Crystal; System; Theory; Remark; Nuclear quadrupole coupling constant C_Q of ¹⁷O [MHz]; η_Q
amorphous oxide of Ga and Zn in the atomic ratio 5:1; "O atom (neighbours Ga at 1.85 Å (which has 5 O), Ga at 1.89 Å (5 O), Ga at 1.89 Å (5 O); 3.82 Å from the defect) at an O vacancy holding one H (charge -1; as H on metal; the missing O was bonded to 2 Ga and 1 Zn; nearest metals Ga at 1.2 Å, Ga at 1.8 Å, Zn at 2.5 Å, Ga at 3.3 Å and Ga at 3.3 Å)"; LAK on r2SCAN geometries; "such values missed their lab check; a learned potential made the glass; metals trap two of the electrons, and in HSE06 such forms are almost never as stable as charge +1; the sign means little, as η is near 1"; 3.70; 0.97